DFT results

H⁻ + F channel in DEA to gaseous HF | B2GP-PLYP-D3(BJ)//ωB97X-D3(BJ) (remark: not checked against measurements) | thermochemical threshold energy at 0 K 5.17 eV
the gas-phase dissociative ionization e⁻ + MoCpH2 → MoH2 + Cp⁺ + 2 e⁻ | PBE0-D3(BJ)//ωB97X-D3(BJ) (remark: not checked against measurements) | thermochemical threshold energy at 0 K 11.60 eV
OH⁻ + Pb(OH) fragmentation channel in DEA to gaseous Pb(OH)2 | B2GP-PLYP-D3(BJ)//ωB97X-D3(BJ) (remark: not checked against measurements) | thermochemical threshold energy at 0 K 1.67 eV
the gas-phase ion-pair formation e⁻ + HfCl(NH2)2 → Hf(NH2)2⁺ + Cl⁻ + e⁻ | CCSD(T)//ωB97X-D3(BJ) (remark: not checked against measurements) | thermochemical threshold energy at 0 K 8.01 eV
gas-phase dissociative electron attachment e⁻ + HNsBu2 → CH3CH2CHNHCH(CH3)CH2CH3⁻ + CH3, parent molecule: di-sec-butylamine | r2SCAN-D4//ωB97X-D3(BJ) (remark: not checked against measurements) | thermochemical threshold energy at 0 K 3.39 eV
the gas-phase dissociative electron attachment e⁻ + IrO2H2 → IrO2H⁻ + H | r2SCAN-D4//ωB97X-D3(BJ) (remark: not checked against measurements) | thermochemical threshold energy at 0 K 0.18 eV
NCO⁻ + As(NCO)2 fragmentation channel in DEA to gaseous As(NCO)3 | B2GP-PLYP-D3(BJ)//ωB97X-D3(BJ) (remark: not checked against measurements) | thermochemical threshold energy at 0 K -0.22 eV
electron-induced dipolar dissociation of gaseous TiHCl into Cl⁻ and TiH⁺ | PBE0-D3(BJ)//ωB97X-D3(BJ) (remark: not checked against measurements) | thermochemical threshold energy at 0 K 7.97 eV
gas-phase dissociative ionization e⁻ + Si(NMe2)(OMe) → Si(NMe2) + OCH3⁺ (rearranged) + 2 e⁻ | r2SCAN-D4//ωB97X-D3(BJ) (remark: not checked against measurements) | thermochemical threshold energy at 0 K 11.74 eV
gas-phase dissociative electron attachment e⁻ + GeMe3(SiH3) → GeMe3 + SiH3⁻ | B2GP-PLYP-D3(BJ)//ωB97X-D3(BJ) (remark: not checked against measurements) | thermochemical threshold energy at 0 K 1.91 eV
FeH2(CO)⁻ + CO channel of dissociative attachment to FeH2(CO)2 in the gas phase | CCSD(T)//ωB97X-D3(BJ) (remark: not checked against measurements; some of this molecule's thresholds have a large triples correction; spin-contaminated) | thermochemical threshold energy at 0 K -0.37 eV
gas-phase dissociative electron attachment e⁻ + SnHEt2 → SnHEt⁻ + C2H5 | r2SCAN-D4//ωB97X-D3(BJ) (remark: not checked against measurements) | thermochemical threshold energy at 0 K 0.33 eV